With PBEsol on HSE06 geometries, we obtain for C on N's site next to Mg on Al's site in wurtzite AlN (space group P63mc) (charge 0, spin 1, about Cs symmetry, nucleus: Al with 3 N at 1.85 to 1.88 Å and 1 C at 2.01 Å, 2.01 Å from the atom with the most spin, mean of 2 alike) (remark: the ground state is unsure; the isotropic part lacks core polarization) a ²⁷Al Fermi contact coupling A_iso of -2.31 MHz and a ²⁷Al dipolar hyperfine coupling b (A∥ = a_iso + 2b) of 6.01 MHz.